Calculated properties

DFT-r2SCAN run on a-InGaZnO₄, O atom (bonded to 1 In, 1 Ga and 2 Zn; 2.74 Å from the defect) at an O vacancy (charge +2; the missing O was bonded to 2 In and 2 Ga; nearest metals Ga at 2.2 Å, In at 2.3 Å, Ga at 2.3 Å, In at 2.7 Å and Zn at 3.0 Å) (remark: not checked against measurements; a learned potential made the glass; includes a lasting rearrangement of the glass; without the cell's charged background, about 0.2 eV higher per unit of positive charge; with the core hole its sign may differ) finished: O 1s binding energy shift without final-state effects, relative to the O average in the defect-free film = -0.62 eV, O 1s binding energy shift without final-state effects, relative to the same atom in the absence of the defect = 0.11 eV